Simulation summary

## MoCrGaC (P-6m2)
DFT-r2SCAN results
reflectance at 450 nm: 47 %
reflectance at 550 nm: 46 %
reflectance at 633 nm: 50 %
reflectance at 650 nm: 50 %

## LaRhAsF (P4/nmm)
DFT-r2SCAN results
unscreened Drude plasma frequency ħω_p: 1.88 eV
minimum unscreened ħω_p over polarizations: 0.99 eV
lowest plasmon energy: 13.81 eV
solar-weighted absorptance of an optically thick sample: 57 %
light transmittance τ<sub>v</sub> of a 10 nm layer: 30 %
spectral width of the hyperbolic regime: 0.00 eV

## KBaMoF6 (P-31c)
r²SCAN+U results
CBM effective mass: 0.65 m0

## TlHgCrF<sub>6</sub> (P312)
r²SCAN+U results
energy above the convex hull: 35 meV/atom
ρ: 5.86 g cm⁻³
SOC-corrected formation energy: -2.296 eV/atom